{"compound": "TiHfCN", "space_group": "P4/mmm, No. 123", "method": "PET-OMAD-S (machine-learned potential)", "remark": "without LO-TO splitting", "ω_max(Γ) [cm^-1]": 667}